Computed values

We ran LDA on rhombohedral BiSbSe<sub>2</sub>Te (space group R3m) (remark: doubtful: the gap is so narrow that the bands may be inverted) and found that its reciprocal of the direction-averaged inverse hole effective mass is 0.068 m_e.

We ran r2SCAN on Ga4AlP2N3 (space group Cm) and found that its reciprocal of the direction-averaged inverse hole effective mass is 0.425 m_e.

We ran PBEsol+D3(BJ) on a two-dimensional (2D) nanosheet of rhombohedral BiSbSeTe<sub>2</sub> (space group R3m) (1 layer) and found that its reciprocal of the direction-averaged inverse hole effective mass is 0.274 m_e.

We ran rev-vdW-DF2 on a two-dimensional (2D) nanosheet of alpha-platinum dioxide (space group P-3m1) (1 layer) (remark: doubtful) and found that its reciprocal of the direction-averaged inverse hole effective mass is 2.999 m_e.

We ran PBE+D3(BJ) on a two-dimensional (2D) nanosheet of alpha-magnesium chloride (1 layer) and found that its reciprocal of the direction-averaged inverse hole effective mass is 0.948 m_e.

We ran LAK on YInAl2O6 (space group R32) and found that its reciprocal of the direction-averaged inverse hole effective mass is 0.843 m_e.

We ran PBEsol on triclinic KNaBaSnO<sub>4</sub> (space group P-1) (remark: doubtful) and found that its reciprocal of the direction-averaged inverse hole effective mass is 2.056 m_e.

When monoclinic Ge<sub>2</sub>CSi<sub>3</sub>N<sub>8</sub> (space group Pm) is calculated with r2SCAN, the reciprocal of the direction-averaged inverse hole effective mass is 1.159 m_e.

We ran PBE on rhombohedral InScGaAlO<sub>6</sub> (space group R3) (remark: doubtful) and found that its reciprocal of the direction-averaged inverse hole effective mass is 3.416 m_e.

When a sheet of gamma-InSe (space group R3m) (3 layers) is calculated with LDA, the reciprocal of the direction-averaged inverse hole effective mass is 1.415 m_e.

We ran LDA on monoclinic Li<sub>2</sub>N<sub>2</sub>SO<sub>5</sub> (space group C2) (remark: doubtful) and found that its reciprocal of the direction-averaged inverse hole effective mass is 1.555 m_e.

When a sheet of Sn3SSe5 (space group Cm) (4 layers) is calculated with PBE+D3(BJ), the reciprocal of the direction-averaged inverse hole effective mass is 1.472 m_e.

We ran LDA on trigonal YAgSe<sub>2</sub> (space group P3m1) and found that its reciprocal of the direction-averaged inverse hole effective mass is 0.359 m_e, its modulus of rigidity (Hill average) is 16.68 GPa, its modulus of elasticity (Hill average) is 46.35 GPa, its C<sub>11</sub> is 105.8 GPa and its C<sub>12</sub> is 54.75 GPa.

We ran WC on triclinic K<sub>2</sub>AgAuO<sub>4</sub> (space group P-1) (remark: doubtful: the gap is so narrow that the bands may be inverted) and found that its reciprocal of the direction-averaged inverse hole effective mass is 1.447 m_e.

When monoclinic Ga<sub>2</sub>Al<sub>2</sub>Se<sub>3</sub>S<sub>3</sub> (space group Cm) is calculated with PBE, the reciprocal of the direction-averaged inverse hole effective mass is 0.829 m_e.

When trigonal In<sub>9</sub>Al<sub>2</sub>GaTe<sub>3</sub>Se<sub>9</sub> (space group P31m) is calculated with PBE+D3(BJ), the reciprocal of the direction-averaged inverse hole effective mass is 0.164 m_e, the modulus of rigidity (Hill average) is 13.55 GPa, the modulus of elasticity (Hill average) is 34.55 GPa, the highest phonon frequency at q = 0 for the cell used in the calculation is 357.3 cm^-1 and the alloy formation enthalpy from the P3m1 parent compounds In<sub>3</sub>GaTeSe<sub>3</sub> and In<sub>3</sub>AlTeSe<sub>3</sub> is -0.652 meV per atom.

We ran GFN1-xTB (tight binding) on orthorhombic HfZrTi<sub>6</sub>O<sub>16</sub> (space group Pmmm) and found that its reciprocal of the direction-averaged inverse hole effective mass is 0.832 m_e and its highest phonon frequency at q = 0 for the cell used in the calculation is 687.6 cm^-1.

We ran LDA (VWN) on a two-dimensional (2D) nanosheet of trigonal SnSSe (space group P3m1) (4 layers) and found that its reciprocal of the direction-averaged inverse hole effective mass is 0.312 m_e.

We ran PBEsol on monoclinic HfZrGe<sub>2</sub>O<sub>8</sub> (space group P2) (remark: doubtful) and found that its reciprocal of the direction-averaged inverse hole effective mass is 2.511 m_e.

We ran PBEsol on AlInB6N8 (space group Cm) (remark: doubtful) and found that its reciprocal of the direction-averaged inverse hole effective mass is 0.829 m_e.

We ran PW91 on rhombohedral Au<sub>3</sub>NbSeS<sub>3</sub> (space group R3m) and found that its reciprocal of the direction-averaged inverse hole effective mass is 0.506 m_e.

When ZrSn3C4 (space group P-43m) is calculated with WC, the reciprocal of the direction-averaged inverse hole effective mass is 0.707 m_e.

We ran optB88-vdW on tetragonal CsK<sub>3</sub>Li<sub>2</sub>La<sub>2</sub>Cl<sub>12</sub> (space group P-4m2) (remark: doubtful) and found that its reciprocal of the direction-averaged inverse hole effective mass is 1.998 m_e.

We ran rSCAN on orthorhombic SrCaTiSnO<sub>6</sub> (space group Pmmm) (remark: doubtful) and found that its reciprocal of the direction-averaged inverse hole effective mass is 1.162 m_e.

When Mg4Ge2SnSiN8 (space group P1) is calculated with LDA (remark: doubtful), the reciprocal of the direction-averaged inverse hole effective mass is 1.892 m_e.

When a sheet of 2H-SnS2 (space group P-3m1) (4 layers) is calculated with LDA (VWN), the reciprocal of the direction-averaged inverse hole effective mass is 1.878 m_e.

We ran PBEsol on zinc-blende indium phosphide (space group F-43m) and found that its reciprocal of the direction-averaged inverse hole effective mass is 0.112 m_e and its highest phonon frequency at q = 0 for the cell used in the calculation is 317.0 cm^-1. Measurements on it find a hole mass of 0.6 m_e (300 K).

When monoclinic ordered Mg<sub>0.25</sub>Cd<sub>0.75</sub>O (space group Pm) is calculated with r2SCAN, the reciprocal of the direction-averaged inverse hole effective mass is 0.504 m_e.

We ran r2SCAN on orthorhombic Al<sub>2</sub>HfO<sub>5</sub> (space group Cmcm) and found that its reciprocal of the direction-averaged inverse hole effective mass is 1.091 m_e.

When a two-dimensional (2D) nanosheet of hexagonal H<sub>2</sub>CdO<sub>2</sub> (1 layer) is calculated with r2SCAN+D3(BJ) (remark: doubtful), the reciprocal of the direction-averaged inverse hole effective mass is 1.296 m_e.

We ran PBEsol+U on Cd3ZnTe2S2 (space group Cmm2) and found that its reciprocal of the direction-averaged inverse hole effective mass is 0.179 m_e and its alloy formation enthalpy from the P-43m parent compounds Cd<sub>3</sub>ZnTe<sub>4</sub> and Cd<sub>3</sub>ZnS<sub>4</sub> is 42.49 meV per atom.

When monoclinic CsRbTeSe<sub>4</sub> (space group Cm) is calculated with PBE (remark: doubtful), the reciprocal of the direction-averaged inverse hole effective mass is 0.594 m_e.